Simulation summary

Crystal & Symmetry & Theory & Result \\
\hline
MgPt$_3$O$_8$ & R$\bar{3}$m & r2SCAN+rVV10 & Mg-site V$_{zz}$ 1.00 ×10²¹ V/m²; Mg quadrupolar asymmetry parameter η$_Q$ 0.00; abs(C$_Q$) for Mg 4.82 MHz; highest pure quadrupole resonance frequency of magnesium 1.45 MHz \\
Pt$_2$SnSb & Pmma & r2SCAN & Sn-site V$_{zz}$ 7.05 ×10²¹ V/m²; Sn quadrupolar asymmetry parameter η$_Q$ 0.23; Sb-site V$_{zz}$ -0.94 ×10²¹ V/m²; Sb quadrupolar asymmetry parameter η$_Q$ 0.75; abs(C$_Q$) for Sb 12.3 MHz; highest pure quadrupole resonance frequency of antimony 3.39 MHz \\
Sc2W3Si4 & Pnma & r2SCAN & Sc-site V$_{zz}$ -1.01 ×10²¹ V/m²; Sc quadrupolar asymmetry parameter η$_Q$ 0.77; abs(C$_Q$) for Sc 5.36 MHz; highest pure quadrupole resonance frequency of scandium 1.07 MHz \\
BaMgBi$_3$ & Pbcm & r2SCAN+rVV10 & Ba-site V$_{zz}$ 2.36 ×10²¹ V/m²; Ba quadrupolar asymmetry parameter η$_Q$ 0.13; abs(C$_Q$) for Ba 13.4 MHz; highest pure quadrupole resonance frequency of barium 6.74 MHz; Mg-site V$_{zz}$ 1.62 ×10²¹ V/m²; Mg quadrupolar asymmetry parameter η$_Q$ 0.09 \\
TiNiPd$_2$ & P4/mmm & r2SCAN & Ti-site V$_{zz}$ -0.14 ×10²¹ V/m²; Ti quadrupolar asymmetry parameter η$_Q$ 0.00; abs(C$_Q$) for Ti 0.816 MHz; highest pure quadrupole resonance frequency of titanium 0.175 MHz; Ni-site V$_{zz}$ -4.21 ×10²¹ V/m²; Ni quadrupolar asymmetry parameter η$_Q$ 0.00 \\
La$_5$Pd$_2$Ga & I4/mcm & r2SCAN & Pd-site V$_{zz}$ -6.12 ×10²¹ V/m²; Pd quadrupolar asymmetry parameter η$_Q$ 0.05; abs(C$_Q$) for Pd 97.7 MHz; highest pure quadrupole resonance frequency of palladium 29.3 MHz; Ga-site V$_{zz}$ -1.01 ×10²¹ V/m²; Ga quadrupolar asymmetry parameter η$_Q$ 0.00 \\
Cu$_3$SiSe$_2$S$_2$ & C2 & r2SCAN & Si-site V$_{zz}$ -0.24 ×10²¹ V/m²; Si quadrupolar asymmetry parameter η$_Q$ 0.77; Se-site V$_{zz}$ 22.7 ×10²¹ V/m²; Se quadrupolar asymmetry parameter η$_Q$ 0.15; S-site V$_{zz}$ 9.54 ×10²¹ V/m²; S quadrupolar asymmetry parameter η$_Q$ 0.09 \\
SrAgCrTe$_3$ & P2$_1$/m & r2SCAN+rVV10 & Ag-site V$_{zz}$ 1.17 ×10²¹ V/m²; Ag quadrupolar asymmetry parameter η$_Q$ 0.35; Sr-site V$_{zz}$ 2.39 ×10²¹ V/m²; Sr quadrupolar asymmetry parameter η$_Q$ 0.37; abs(C$_Q$) for Sr 17.6 MHz; highest pure quadrupole resonance frequency of strontium 2.90 MHz \\